{"formula": "SbTaO4", "sg": "I-4m2", "xc": "DFT (PBEsol)", "hole mass (harmonic mean over directions) [m_e]": 0.590}
{"formula": "mercury(I) sulfate", "sg": "P2/c", "case": "ε_biax = -3% in the (001) plane", "xc": "vdW-DF2", "hole mass (harmonic mean over directions) [m_e]": 0.461, "energy relative to the unstrained cell [meV/atom]": 5.135, "mean in-plane stress, positive in tension [GPa]": -1.412}
{"formula": "ZnMgO2", "sg": "P-4m2", "case": "ε_biax = +1.2% in the (001) plane", "xc": "DFT (PBE)", "hole mass (harmonic mean over directions) [m_e]": 0.797, "energy relative to the unstrained cell [meV/atom]": 1.045, "mean in-plane stress, positive in tension [GPa]": 1.141}
{"formula": "BaSeTe", "sg": "Cc", "xc": "DFT (PBEsol)", "remark": "doubtful", "hole mass (harmonic mean over directions) [m_e]": 1.069}